Simulation summary

PBEsol+DMFT run on TiAl₂ [P6₄22] finished: largest screened d-shell local moment in the paramagnetic phase = 0.380 μ_B, largest equal-time local magnetic moment of any d shell = 1.713 μ_B, m*/m_band = 1.233
PBEsol+DMFT run on VWO₅ [C2/c] finished: largest screened d-shell local moment in the paramagnetic phase = 0.260 μ_B, largest equal-time local magnetic moment of any d shell = 1.524 μ_B, m*/m_band = 1.181
PBEsol+DMFT run on PtPd₂Te₃Se₃ [R3] finished: largest screened d-shell local moment in the paramagnetic phase = 0.033 μ_B, largest equal-time local magnetic moment of any d shell = 0.869 μ_B, m*/m_band = 1.020
PBEsol+DMFT run on CrPt3Te8 [C2/m] finished: largest screened d-shell local moment in the paramagnetic phase = 3.334 μ_B, largest equal-time local magnetic moment of any d shell = 3.553 μ_B
PBEsol+DMFT run on NbPtS2Se2 [R3m], at 3 GPa finished: largest screened d-shell local moment in the paramagnetic phase = 0.148 μ_B, largest equal-time local magnetic moment of any d shell = 1.706 μ_B, m*/m_band = 1.078
PBEsol+DMFT run on Pt₄AuNi₅ [P4/mmm] finished: largest screened d-shell local moment in the paramagnetic phase = 0.349 μ_B, largest equal-time local magnetic moment of any d shell = 1.067 μ_B, m*/m_band = 1.756
PBEsol+DMFT run on VMnCoPt [Pmmm] finished: largest screened d-shell local moment in the paramagnetic phase = 1.543 μ_B, largest equal-time local magnetic moment of any d shell = 2.481 μ_B, m*/m_band = 2.724
PBEsol+DMFT run on W₅Nb [P4/mmm] finished: largest screened d-shell local moment in the paramagnetic phase = 0.035 μ_B, largest equal-time local magnetic moment of any d shell = 1.702 μ_B, m*/m_band = 1.014
PBEsol+DMFT run on Ag₂LaRh [Cmcm] finished: largest screened d-shell local moment in the paramagnetic phase = 0.055 μ_B, largest equal-time local magnetic moment of any d shell = 1.133 μ_B, m*/m_band = 1.060
PBEsol+DMFT run on CoBiO [R-3m] finished: largest screened d-shell local moment in the paramagnetic phase = 2.795 μ_B, largest equal-time local magnetic moment of any d shell = 2.849 μ_B
PBEsol+DMFT run on KIn₂TiCl₆ [R3], uniaxial strain ε = -2% along [1-100] finished: largest screened d-shell local moment in the paramagnetic phase = 0.990 μ_B, largest equal-time local magnetic moment of any d shell = 1.387 μ_B
PBEsol+DMFT run on VReSe₃Te [Pm] finished: largest screened d-shell local moment in the paramagnetic phase = 0.146 μ_B, largest equal-time local magnetic moment of any d shell = 1.796 μ_B, m*/m_band = 1.121
PBEsol+DMFT run on Ni₂Se₃S [C2/m], ordered, space group C2/m, 42% unlike pairs finished: largest screened d-shell local moment in the paramagnetic phase = 0.095 μ_B, largest equal-time local magnetic moment of any d shell = 1.094 μ_B, m*/m_band = 1.153
PBEsol+DMFT run on Ti₄VN₄ [I4/m] finished: largest screened d-shell local moment in the paramagnetic phase = 0.660 μ_B, largest equal-time local magnetic moment of any d shell = 1.961 μ_B, m*/m_band = 1.458